We ran r²SCAN on In4Sn2GaBi (P-4m2) (remark: doubtful: the cell and its end members may not have kept one structure) and found that its excess enthalpy over a mechanical mixture of P4/mmm In6GaBi and P4/mmm Sn6GaBi is 6.914 meV atom⁻¹. When a Zn dopant on a Sn site (Zn(Sn)) (next to 2 Bi, 6 Sc and 4 Sn) in Sc2Sn3Bi (I4_1/amd) (1 in 12) is calculated with GGA-PBEsol (remark: doubtful: it relaxed to a cell whose proportions differ from the given one's by over 8%), the N(E) within ~0.4 eV of EF is 0.495 states/eV per atom. When Ti4AuAg (P4/mmm) is calculated with TM, the N(E) within ~0.4 eV of EF is 0.739 states/eV per atom. When a neutral Ca vacancy (V(Ca)) in CaYAuAg (F-43m) (32-atom cell, from the pure elements) is calculated with r²SCAN, the defect formation enthalpy ΔHf is 2.07 eV. When KLi2F3 (I4/mmm) is calculated with r2SCAN+D3(BJ), the volume is 11.1 Å³ per atom. When ordered Hg0.2Zn0.8Te (Cm) is calculated with GGA-PBEsol, the a is 7.518 Å, the unit cell dimension b is 4.342 Å and the cell parameter along the c axis is 17.95 Å. When the (110) surface of Fe5O8 (C2/m) (4.8 Å film) is calculated with r²SCAN, the electron affinity (EA) is 5.66 eV. When Ta3In (P4/mmm) is calculated with r²SCAN, the a is 3.432 Å, the cell parameter along the c axis is 6.353 Å, the calculated density is 14.60 g/cm^3, the nearest-neighbor distance averaged over all atoms is 2.868 Å and the average distance between Ta and its 9 nearest neighbours is 2.894 Å.